DFT results

r²SCAN, from the optical spectrum predicts that ordered Mg₀.₂Zn₀.₈Ag (P2₁) has a Drude plasma energy ħω_p of 4.44 eV.
PBEsol, from the optical spectrum predicts that Co2AlB2 (Cmmm) (wavelength: 450, thickness: 10) has a Drude plasma energy ħω_p of 4.60 eV.
r²SCAN+rVV10, from the optical spectrum gives Au₃Sr₂Zn (Pmm2) a Drude plasma energy ħω_p of 5.01 eV.
PBEsol, from the optical spectrum gives Al₂Ca₂Hg (I4/mmm) (wavelength: 532, thickness: 10) a Drude plasma energy ħω_p of 6.30 eV.
r²SCAN+rVV10, from the optical spectrum predicts that CaCu₂NaO₄ (Amm2) has a Drude plasma energy ħω_p of 3.12 eV.
r²SCAN, from the optical spectrum predicts that SrCu (P63/mmc) has a Drude plasma energy ħω_p of 3.92 eV.
r²SCAN+rVV10, from the optical spectrum predicts that BiPtSr (P6̄m2) has a Drude plasma energy ħω_p of 4.38 eV.
PBEsol, from the optical spectrum gives Pd3Al (Cmcm) (wavelength: 532, thickness: 10) a Drude plasma energy ħω_p of 5.02 eV.
r²SCAN, from the optical spectrum predicts that Cd₂PdSr₆ (P6̄2m) has a Drude plasma energy ħω_p of 2.52 eV.
r²SCAN, from the optical spectrum predicts that B₂Ca₃Ni₇ (R3̄m) has a Drude plasma energy ħω_p of 2.33 eV.
r²SCAN+rVV10, from the optical spectrum gives NbPd₂ (Immm) a Drude plasma energy ħω_p of 6.08 eV.
r²SCAN, from the optical spectrum predicts that BiO₂Y₂ (I4/mmm) has a Drude plasma energy ħω_p of 4.81 eV.
PBEsol, from the optical spectrum predicts that IrO₄Rh (P2₁/c) (wavelength: 633, thickness: 200) has a Drude plasma energy ħω_p of 3.35 eV.
r²SCAN+rVV10, from the optical spectrum predicts that CoSeI (Pmmn) has a Drude plasma energy ħω_p of 2.03 eV.
r²SCAN, from the optical spectrum predicts that Hf₄N₄O (I4/m) (wavelength: 633, thickness: 10) has a Drude plasma energy ħω_p of 4.99 eV.
r²SCAN, from the optical spectrum predicts that CsPt4Ge4 (I4/m) has a Drude plasma energy ħω_p of 2.86 eV.
r²SCAN+rVV10, from the optical spectrum predicts that NaTl2GaSb2 (Ibam) has a Drude plasma energy ħω_p of 2.25 eV.
r²SCAN, from the optical spectrum predicts that AlCaGa (Pnma) has a Drude plasma energy ħω_p of 2.88 eV.
r²SCAN, from the optical spectrum predicts that N₆Th (P6₃/m) has a Drude plasma energy ħω_p of 1.41 eV.
r²SCAN, from the optical spectrum predicts that AgBaNa (P6̄m2) has a Drude plasma energy ħω_p of 3.19 eV.
r²SCAN, from the optical spectrum gives Au₃GeSr (P4/nmm) a Drude plasma energy ħω_p of 5.20 eV.
r²SCAN, from the optical spectrum predicts that IrLi₂Si₃ (P6₃/mmc) has a Drude plasma energy ħω_p of 4.24 eV.
r²SCAN+rVV10, from the optical spectrum gives Br₅GeLa₄ (C2/m) (wavelength: 633, thickness: 10) a Drude plasma energy ħω_p of 2.13 eV.
r²SCAN, from the optical spectrum gives MgTaN2 (P63/mmc) a Drude plasma energy ħω_p of 3.61 eV.